Simulation summary

With optB88-vdW on rev-vdW-DF2 geometries, we obtain for an ordered monolayer of the thiol C10H5F17S (R-SH → RS* + ½ H2, R = 1H,1H,2H,2H-perfluorodecyl) on bare Cu(110) (3.19 molecules per nm², 2 per cell) (remark: this kind of calculation missed its lab check; without the metal adatoms that real thiolates bind; such changes were mostly too negative; noisy by about 0.05 eV; a thicker slab binds a little more weakly) a Φ_coated − Φ_uncoated of 0.73 eV. Calculations on diffusion of the Ti vacancy along the coincidence interface of C54 TiSi2(001) with two sheets of graphene (matched at 1:4 surface cells, rotated by 0.1°, graphene strained by -2.8% and -3.4%, with a the shortest axis and c the longest) with rev-vdW-DF2 (remark: the same calculation in r2SCAN missed its lab check; an idealized interface; may depend on the cell's width) yield a defect segregation energy, E_seg, from the TiSi2 bulk to the boundary (negative for attraction) of -2.17 eV. With G0W0@ωB97X-D3(BJ)//ωB97X-D3(BJ), we obtain for gaseous Ru(chd)(CO)3 (name: tricarbonyl(1,3-cyclohexadiene)ruthenium) (remark: not checked against measurements) a binding energy of occupied level 13, counted from the highest, with levels of like energy grouped of 15.7 eV, a binding energy of occupied level 14, counted from the highest, with levels of like energy grouped of 15.9 eV, a binding energy of occupied level 15, counted from the highest, with levels of like energy grouped of 16.7 eV, a binding energy of occupied level 16, counted from the highest, with levels of like energy grouped of 17.4 eV, a binding energy of occupied level 17, counted from the highest, with levels of like energy grouped of 18.7 eV and a binding energy of occupied level 18, counted from the highest, with levels of like energy grouped of 19.9 eV. With HSE06 on r2SCAN geometries, we obtain for an O atom (bonded to 2 In and 2 Zn; to 2 In and 1 Zn without the defect; 2.88 Å from the defect) at interstitial H (charge -1; as H on metal; nearest metals In at 1.8 Å, Zn at 2.5 Å, Zn at 2.6 Å, Zn at 2.7 Å and Zn at 3.2 Å) in In-Zn-O in the amorphous phase (In:Zn at. ratio 1:3) (remark: such values missed their lab check; a learned potential made the glass; usually not the lowest form at this charge; the sign means little, as η is near 1) a ¹⁷O quadrupole coupling C_Q (eQV_zz/h) of -1.94 MHz. With PBEsol on r2SCAN geometries, we obtain for Be migration by the vacancy mechanism in ZrSi2 (space group Cmcm) (on Si's site, paired with a vacancy of Si, axes c < a < b) (remark: the same calculation in r2SCAN missed its lab check) an Ea for diffusion at constant cv of 1.52 eV. With HSE06 on r2SCAN geometries, we obtain for an extra Mn atom in organosilicate glass (SiCOH) with CH2 as a quarter of its bridges (charge +2, Fermi level at mid-gap, mean over cells' lowest sites) (remark: not checked against measurements; the glass is a bond-switching model) an incorporation energy relative to an isolated Mn atom of 0.07 eV. Calculations on the reaction NiCl2* + Si(CH3)3* → NiCl* + SiCl(CH3)3* on Ni(111) with r2SCAN+rVV10//rev-vdW-DF2 (remark: the same calculation in rev-vdW-DF2 missed its lab check; only an estimate, as no saddle converged) yield a barrier height from the separately adsorbed reactants of 1.75 eV. Calculations on In on Ga's site next to O on N's site in wurtzite GaN (space group P63mc) (charge +1, atom: O with 3 Ga at 2.00 to 2.02 Å and 1 In at 2.17 Å, part of the defect) with r2SCAN yield a net Bader charge on O in the ground state of -1.32 e. With optB86b-vdW on r2SCAN geometries, we obtain for Zn diffusing by the vacancy mechanism in TiSi (space group Pnma) (on Si's site, paired with a vacancy of Si, axes b < c < a) (remark: not checked against measurements; activation energies built on it missed their lab check) an energy barrier for migration parallel to [100] of 2.82 eV, an upper bound on the migration barrier for three-dimensional diffusion of 2.90 eV and a highest transition-state energy among the impurity hops, referenced to the ground-state impurity–vacancy complex of 2.67 eV. With r2SCAN, we obtain for an O atom (bonded to 1 In and 3 Zn; 2.59 Å from the defect) at interstitial H (charge -1; as H on metal; nearest metals Zn at 1.7 Å, In at 1.9 Å, In at 2.8 Å, Zn at 2.8 Å and Zn at 2.9 Å) in In-Zn-O in the amorphous phase (In:Zn at. ratio 1:5) (remark: such values missed their lab check; a learned potential made the glass; usually not the lowest form at this charge; the sign means little, as η is near 1) a ¹⁷O quadrupole coupling C_Q (eQV_zz/h) of 3.06 MHz and an electric-field-gradient (EFG) asymmetry η of 1. Calculations on an In atom (bonded to 5 O; 3.40 Å from the defect) at interstitial H (charge -1; as a hydroxyl; nearest metals Ga at 2.5 Å, Ga at 2.6 Å, In at 2.9 Å, In at 3.1 Å and Ga at 3.3 Å) in In-Ga-O in the amorphous phase (In:Ga at. ratio 1:2) with LAK on r2SCAN geometries (remark: such values missed their lab check, which had only other elements; a learned potential made the glass; it may ionize in a larger cell; metals trap two of the electrons, and in HSE06 such forms are almost never as stable as charge +1) yield a ¹¹⁵In NQCC (C_Q) of -210 MHz. Calculations on an O atom (bonded to 4 In; 3.15 Å from the defect) at interstitial H (charge -1; as H on metal; nearest metals In at 1.8 Å, In at 2.0 Å, Zn at 2.9 Å, Zn at 3.1 Å and In at 3.4 Å) in In-Zn-O in the amorphous phase (In:Zn at. ratio 2:1) with r2SCAN (remark: such values missed their lab check; a learned potential made the glass; usually not the lowest form at this charge) yield a ¹⁷O quadrupole coupling C_Q (eQV_zz/h) of 1.58 MHz and an electric-field-gradient (EFG) asymmetry η of 0.63.